Simulation summary

r2SCAN+rVV10 gives pentakis(dimethylamido)tantalum adsorbed on a full inhibitor layer of butanethiol (bound by BuSH → C4H9S* + ½ H2; 6.1 per nm²), less one molecule per cell, on clean (110) facet of W (1.48 nm² surface unit cell) (remark: the reference layer relaxed to a lower form) a shortest distance from the molecule's Ta to an inhibitor's H of 3.30 Å, a z-position of the precursor Ta relative to the top heavy atom of the undisturbed layer of 3.7 Å and a total Bader charge of the adsorbed molecule of 0.02 e. transition-state theory on HSE06-D3(BJ)//r2SCAN+rVV10 gives the reaction [C6H5O3P]H* + MoO2Cl2 → [C6H5O3P]MoO2Cl* + HCl at a full inhibitor layer of phenylphosphonic acid (bound by PhPO3H2 + OH* → PC6H6O3* + H2O; 3.4 per nm²), less one molecule per cell, on amorphous SiO2 with 4.1 OH/nm² (1.45 nm² slab cell, gas phase at 10 Pa) (remark: not checked against measurements; a chelated product may be lower; one patch of a glass that a learned potential made; the slab has a lower form; with estimated vibrations) a decadic logarithm of the reverse reaction rate constant, k in s⁻¹, at 400 °C of 11.4. transition-state theory on rev-vdW-DF2//r2SCAN+rVV10 predicts that the reaction [C2H5S]* + Ru(tmm)(CO)3 → [C2H5S]Ru(tmm)(CO)2* + CO (Ru(tmm)(CO)3 = tricarbonyl(trimethylenemethane)ruthenium) at a full inhibitor layer of diethyl sulfide (bound by Et2S → C2H5S* + C2H5*; 2.5 per nm²) on clean (0001) facet of Ru (1.57 nm² slab cell, gas phase at 10 Pa) (remark: not checked against measurements; an unconfirmed saddle; with estimated vibrations) has a log k (base 10, k in s⁻¹) for the surface reaction from the adsorbed state at 250 °C of 0.9. rev-vdW-DF2//r2SCAN+rVV10 gives bis(ethylcyclopentadienyl)ruthenium adsorbed on a full inhibitor layer of 1,2-ethanedithiol (bound by ethanedithiol → C2H5S2* + ½ H2; 6.1 per nm²) on clean (111) facet of Cu (1.48 nm² surface unit cell) (remark: not checked against measurements) a molecular ΔE_ads (negative for binding) of -0.65 eV. transition-state theory on optB88-vdW//r2SCAN+rVV10 gives TiI4 adsorbed on a full inhibitor layer of aniline (bound by aniline → C6H6N* + ½ H2; 4.5 per nm²), less one molecule per cell, on bare TiN(100) (1.78 nm² cell) (remark: not checked against measurements; with estimated vibrations) an activation energy of non-dissociative desorption at 400 °C (Arrhenius) of 0.69 eV, a log10 of the molecular desorption rate constant in s⁻¹ at 250 °C of 10.7, a log10 of the molecular desorption rate constant in s⁻¹ at 400 °C of 12.2 and a log10 of the molecular desorption rate constant in s⁻¹ at 550 °C of 13.1. transition-state theory on r2SCAN+rVV10 predicts that the reaction Mo(CO)6 → Mo(CO)5* + CO* at a full inhibitor layer of diethyl sulfide (bound by Et2S → C2H5S* + C2H5*; 2.6 per nm²) on clean (110) facet of Mo (1.54 nm² slab cell, gas phase at 10 Pa) (remark: not checked against measurements; from a constrained structure, not a true saddle; other bonds change too; the inhibitors move aside, over an unknown barrier; the top may be a constrained point on the way into the layer; with estimated vibrations) has a log10 of the net turnover frequency in s⁻¹ at 150 °C, neglecting competing reactions of -11.0, a log10 of the net turnover frequency in s⁻¹ at 250 °C, neglecting competing reactions of -9.5 and a log10 of the net turnover frequency in s⁻¹ at 350 °C, neglecting competing reactions of -8.4. rev-vdW-DF2//r2SCAN+rVV10 gives tetrakis(dimethylamido)hafnium adsorbed on a full inhibitor layer of isopropanol (bound by iPrOH + OH* → C3H7O* + H2O; 5.0 per nm²) on amorphous HfO2 with 6.7 OH/nm² (1.19 nm² surface unit cell) (remark: not checked against measurements; one patch of a glass that a learned potential made) a molecular ΔE_ads (negative for binding) of -0.63 eV. HSE06-D3(BJ)//r2SCAN+rVV10 predicts that the reaction [C4H9O3P]H* + MoCl5 → [C4H9O3P]MoCl4* + HCl at a full inhibitor layer of butylphosphonic acid (bound by BuPO3H2 → PC4H10O3* + H*; 2.8 per nm²) on native oxide of Co metal (wurtzite CoO(0001) model, 5.7 bridging OH groups per nm²) (1.40 nm² surface unit cell) (remark: not checked against measurements; a chelated product may be lower) has an E(adsorbed products) − E(separated reactants) of -0.81 eV. optB88-vdW//r2SCAN+rVV10 predicts that the reaction [C6H6N]* + ZnEt2 → Et* + [C6H6N]ZnEt (ZnEt2 = diethylzinc) at a full inhibitor layer of aniline (bound by aniline + OH* → C6H6N* + H2O; 4.5 per nm²) on amorphous Al2O3 with 7.2 OH per nm² (1.11 nm² cell) (remark: not checked against measurements; a higher saddle may lie on the way; one patch of a glass that a learned potential made; the slab has a lower form) has an energy of the transition state with respect to the separated reactants of 2.15 eV and a reaction barrier from the adsorbed state of 2.74 eV. transition-state theory on HSE06-D3(BJ)//r2SCAN+rVV10 (no better than guessing on published processes) gives the initial uptake of bis(ethylcyclopentadienyl)ruthenium with no inhibitor on Si0.5Ge0.5(100)-(2×1), with one H on each dimer atom versus methylated amorphous SiO2 (a model of SiOCH), with 2.8 Si-CH3 and 1.4 OH per nm² (precursor supplied at 10 Pa) (remark: r2SCAN+rVV10 missed its lab check on sticking probabilities; first steps on ideal surfaces, not a film's selectivity; one patch of a glass that a learned potential made; the slab may have a lower form; this approach missed its lab check on selectivity; uptake on SiOCH may be too high) a lg(uptake rate on H-terminated SiGe / uptake rate on SiOCH) at 250 °C of 1.5 and a lg(uptake rate on H-terminated SiGe / uptake rate on SiOCH) at 350 °C of 0.7. rev-vdW-DF2//r2SCAN+rVV10 gives the reaction Ru(dmbd)(CO)3 → Ru(dmbd)(CO)2* + CO (Ru(dmbd)(CO)3 = tricarbonyl(2,3-dimethylbutadiene)ruthenium) on 2×1 reconstruction of Si(100) with one OH and one H coadsorbed on each dimer and OH at the same end of every dimer in a row (1.18 nm² surface unit cell) (remark: not checked against measurements) an E(adsorbed products) − E(separated reactants) of 0.88 eV, a reaction energy from the separated reactants to the separated products of 0.97 eV and a gaseous product desorption energy of 0.08 eV.